| Compound | Space group | Case | Method | Remark | Result |
|---|---|---|---|---|---|
| YScAu2Ga2 | - | (11-20)-oriented slab, ≈9-Å-thick layer | r²SCAN | - | density of states within about 0.2 eV of the Fermi level 0.501 states/eV per atom |
| Zr5Ga3 | - | (101) film, about 7 Å thick, with Al for the outermost Ga | HSE | - | density of states within about 0.2 eV of the Fermi level 0.814 states/eV per atom |
| orthorhombic Ti3Sn(010) surface | - | 15.6 Å thick film | HSEsol | - | density of states within about 0.2 eV of the Fermi level 0.699 states/eV per atom |
| ordered W0.8Mo0.2Si2(001) surface | C2/m | 14.8 Å thick film | GGA-PBEsol | - | density of states within about 0.2 eV of the Fermi level 0.366 states/eV per atom |
| Ba4Rh2AuZn(11-20) surface | P-6m2 | 4.5 Å thick film | r²SCAN | - | density of states within about 0.2 eV of the Fermi level 0.925 states/eV per atom |
| indium bismuthide (InBi) | P4/nmm | (100) facet, 4.9 Å thick film | GGA-PBEsol | doubtful | density of states within about 0.2 eV of the Fermi level 0.239 states/eV per atom |
| Ca2Rh | Fm-3m | (111) surface, 11.8 Å film | r²SCAN | - | density of states within about 0.2 eV of the Fermi level 0.853 states/eV per atom |
| NbRuCo | - | (11-20)-oriented slab, thickness ≈ 8 Å, Ni substituted for the outermost Co | HSE | - | density of states within about 0.2 eV of the Fermi level 0.504 states/eV per atom |
| NbPtCu | P-6m2 | - | r²SCAN | - | density of states within about 0.2 eV of the Fermi level 0.656 states/eV per atom; mean Fermi velocity 5.162 10⁵ m/s |
| Cs2NaTiCl6 | Fm-3m | (110) surface, 14.6 Å film | LDA | - | density of states within about 0.2 eV of the Fermi level 0.741 states/eV per atom; spin polarisation near the Fermi level 100 %; largest spin moment on one atom 0.965 μB |
| In2AlSb3 | Cm | (010) surface, 11.5 Å film | GGA-PBEsol | - | density of states within about 0.2 eV of the Fermi level 0.436 states/eV per atom |
| Ta3Al | Cmcm | (010) surface, 14.2 Å film | HSE | - | density of states within about 0.2 eV of the Fermi level 0.557 states/eV per atom |
| CaRuAsF(101) surface | P4/nmm | 10.8 Å thick film | GGA-PBEsol | - | density of states within about 0.2 eV of the Fermi level 0.301 states/eV per atom |
| Ca2YGa6 | P6/mmm | (10-10) surface, 19.0 Å film | r²SCAN | - | density of states within about 0.2 eV of the Fermi level 0.454 states/eV per atom |
| LaZn2GaAl(100) surface | Imm2 | 10.5 Å thick film | r²SCAN | - | density of states within about 0.2 eV of the Fermi level 0.520 states/eV per atom |
| Pd5Ni(10-10) surface | R32 | 5.4 Å thick film | GAM | - | density of states within about 0.2 eV of the Fermi level 1.826 states/eV per atom; spin polarisation near the Fermi level -76.75 %; largest spin moment on one atom 1.058 μB |
| ordered In0.5Al0.5Sb(010) surface | Cm | 11.2 Å thick film | GGA-PBEsol | doubtful | density of states within about 0.2 eV of the Fermi level 0.458 states/eV per atom |
| tungsten diboride (WB2) | R-3m | - | BLYP | - | density of states within about 0.2 eV of the Fermi level 0.303 states/eV per atom |
| YCo4Sn2Ge4(001) surface | I-42m | 12.5 Å thick film | GGA-PBEsol | doubtful: the average over energy may be far from the value at the Fermi level itself, and can even change the other way | density of states within about 0.2 eV of the Fermi level 0.656 states/eV per atom |
| BaPdGe2(10-10) surface | R-3m | 12.4 Å thick film | GGA-PBEsol | - | density of states within about 0.2 eV of the Fermi level 0.358 states/eV per atom |
| Co2Cu2Al(001) surface | I4/mmm | 14.2 Å thick film | r²SCAN | - | density of states within about 0.2 eV of the Fermi level 0.662 states/eV per atom; spin polarisation near the Fermi level -49.20 %; largest spin moment on one atom 1.308 μB |
| YCo2AlC(100) surface | Cmcm | 3.8 Å thick film | HSE | doubtful | density of states within about 0.2 eV of the Fermi level 0.338 states/eV per atom |
| InSn3(100) surface | I4/mmm | 4.7 Å thick film | GGA-PBEsol | doubtful | density of states within about 0.2 eV of the Fermi level 0.449 states/eV per atom |
| Zr5NiZn4 | P4/mmm | - | BEEF-vdW | - | density of states within about 0.2 eV of the Fermi level 0.795 states/eV per atom |
| Y4ZnAl3(110) surface | P4/mmm | 10.0 Å thick film | r²SCAN | - | density of states within about 0.2 eV of the Fermi level 0.513 states/eV per atom |
| Sc6CN2 | - | (100)-oriented slab, approximately 14 Å thick, indexed in the ordered unit cell, with Ga on the outermost Sc sites | r²SCAN | - | density of states within about 0.2 eV of the Fermi level 0.387 states/eV per atom |
| MnFe2Ni3(010) surface | Amm2 | 6.9 Å thick film | BEEF-vdW | - | density of states within about 0.2 eV of the Fermi level 1.106 states/eV per atom; spin polarisation near the Fermi level -48.01 %; largest spin moment on one atom 3.703 μB |
| CaMgLa2(110) surface | P4mm | 7.8 Å thick film | GGA-PBEsol | doubtful | density of states within about 0.2 eV of the Fermi level 1.313 states/eV per atom |
| Mn4AlSnC2(11-20) surface | P-6m2 | 7.3 Å thick film | HISS | not the ground state | density of states within about 0.2 eV of the Fermi level 0.248 states/eV per atom; spin polarisation near the Fermi level 9.67 %; largest spin moment on one atom 3.446 μB |
| NbPt2(110) surface | I4/mmm | 4.8 Å thick film | HSE | - | density of states within about 0.2 eV of the Fermi level 0.541 states/eV per atom |
| Hf2Mo2C3(001) surface | C2/m | 15.6 Å thick film | HSE | - | density of states within about 0.2 eV of the Fermi level 0.333 states/eV per atom |
| WNi3(100) surface | I4/mmm | 8.9 Å thick film | GGA-PBEsol | - | density of states within about 0.2 eV of the Fermi level 0.837 states/eV per atom |